First-principles data

According to r2SCAN+rVV10, Fm-3m Pt(110) on P42/mnm MgTa2O6(101) has a shortest nearest-neighbor distance across the interface of 1.99 Å and an interface dipole Δ of 0.0970 eV. According to r2SCAN+rVV10 with HSE06 band edges, an InGaP2(001) [P-4m2] [zincblende (100)]/MgS(100) [Fm-3m] heterostructure has a valence band lineup (InGaP2 measured from MgS) of 1.73 eV and a conduction band lineup (InGaP2 measured from MgS) of -0.319 eV. According to r2SCAN+rVV10, Ru(0001) [P63/mmc]/Hf2N2S(0001) [P-3m1] (remark: this method failed a lab check: work of separation) has a work of separation per unit area of 2.60 J m-2. At the r2SCAN+rVV10 with HSE06 band edges level, a bilayer with GeS on top of MoSi2N4 (remark: this method failed a lab check: barrier for holes) shows a valence band lineup (MoSi2N4 measured from GeS) of -0.489 eV. At the r2SCAN+rVV10 level, NbN(100) [Fm-3m]/Rb2O(110) [Fm-3m], lattice match 4 shows a shortest nearest-neighbor distance across the interface of 1.81 Å and an interface dipole Δ of 2.37 eV. According to r²SCAN, Eu/CdSe(10-10) has an areal energy density of the interface of -3.88 J m-2. According to r²SCAN, Ti4GeSi7 in #24 has an E_form of -0.50 eV atom⁻¹. According to r2SCAN with HSE06 band edges, YZn on a-SiO2 (remark: a learned potential made the glass; doubtful) has a p-SBH of 5.83 eV. At the r2SCAN+rVV10 level, Hf(10-10) [P63/mmc]/BN(0001) [P63/mmc] shows a shortest nearest-neighbor distance across the interface of 2.36 Å and an interface dipole Δ of 0.921 eV. According to r2SCAN+rVV10 with HSE06 band edges, Pmmn TaNi3(001) on P4/nmm BiOF(001) (remark: this method failed a lab check: a barrier's change between two metals on one substrate) has an n-SBH of 0.798 eV and a p-SBH of 3.40 eV. At the r2SCAN+rVV10 with HSE06 band edges level, a SnO2(101) [P42/mnm]/Rb2S(111) [Fm-3m] heterostructure shows a valence band lineup (SnO2 measured from Rb2S) of -2.78 eV and a conduction band lineup (SnO2 measured from Rb2S) of -2.88 eV. At the r2SCAN+rVV10 with HSE06 band edges level, P-4m2 Si3Ge(112) [diamond structure (110)] on F-43m GaN(110) shows a valence band lineup (Si3Ge measured from GaN) of 2.13 eV and a conduction band lineup (Si3Ge measured from GaN) of -0.0448 eV.